r2SCAN meta-GGA run on monoclinic La₂Cr₃Si₄ in P2₁/c, #14 finished: formation energy = -0.35 eV atom⁻¹
r²SCAN+rVV10 run on Cd2Sn2Sb3As in C2 finished: single-crystal elastic constant C44 = 27.7 GPa, single-crystal elastic constant C55 = 18.6 GPa, single-crystal elastic constant C66 = 29.2 GPa, single-crystal elastic constant C15 = -7.3 GPa, single-crystal elastic constant C25 = 0.5 GPa, single-crystal elastic constant C35 = 7.2 GPa
r²SCAN+rVV10 shifted to the HSE06 gap run on monoclinic Rb₃Ce₂NdSe₆ in C2/m, #12 finished: refractive index n (λ → ∞) = 2.06, high-frequency relative permittivity = 4.24, refractive index at 589 nm = 2.12, optical anisotropy Δn in the long-wavelength limit = 0.095, birefringence Δn at 589 nm = 0.111, Abbe coefficient = 23
r²SCAN+rVV10 run on Y2Sc3Sb2 in C2/m finished: shear modulus μ = 42.7 GPa, Young's modulus of elasticity = 106 GPa, Poisson's ratio σ = 0.25, mass density = 5.07 g/cm^3, bulk modulus (K) = 69.2 GPa, universal elastic anisotropy index = 0.53
r2SCAN meta-GGA run on cubic TiCoPdAl in F4̄3m, #216 finished: magnetic moment per atom = 0.00 Bohr magnetons per atom
r2SCAN meta-GGA run on monoclinic BaSe₂O₅ (barium pyroselenite) in P2₁/c, #14 finished: electron density-of-states effective mass = 5.8 m_e, electron effective density of states (Nc) at 300 K = 3.5e+20 cm^-3, spacing of the two lowest CBs = 0.00 eV, mh* = 6.0 m_e, valence band DOS mass = 7.3 m_e, 300 K effective density of valence-band states NV = 4.9e+20 cm^-3
r2SCAN meta-GGA run on tetragonal CaIr₂SiAs in P4/nmm, #129 finished: average QTAIM charge of Ca = 1.43 e, average QTAIM charge of Ir = -1.27 e, average QTAIM charge of Si = 1.10 e, average QTAIM charge of As = 0.00 e
r²SCAN shifted to the HSE06 gap run on monoclinic Li₂Sc₂ZrS₆ in C2/m, #12 finished: calculated E_onset − Eg = 0.88 eV, direct-transition absorption onset at α = 10 × 10⁴ cm⁻¹ = 3.20 eV, linear absorption coefficient (direct transitions, 589 nm) = 0.00 per μm, ideal solar cell efficiency η (thickness L = 0.5 μm, direct absorption) = 2.8 %
r²SCAN+rVV10 run on CeAu2Br6 in C2/c finished: calculated minimum vertical gap between the valence and conduction bands = 0.21 eV, calculated band gap with SOC = 0.13 eV
r2SCAN meta-GGA run on orthorhombic Y₂Ni₇Sn₃ in Cmce, #64 finished: density of states at the Fermi level with spin-orbit coupling = 0.78 per eV per atom
r2SCAN meta-GGA run on orthorhombic ordered Hf₂.₅Ti₂.₅Si₃ in Amm2, #38 finished: DOS at EF = 0.42 per eV per atom
r²SCAN shifted to the HSE06 gap run on orthorhombic K₅TcO₄F₂ in Amm2, #38 finished: refractive index n (λ → ∞) = 1.62, high-frequency relative permittivity = 2.64, refractive index at 589 nm = 1.66, optical anisotropy Δn in the long-wavelength limit = 0.028, birefringence Δn at 589 nm = 0.040, direct-transition absorption onset at α = 1 × 10⁴ cm⁻¹ = 2.85 eV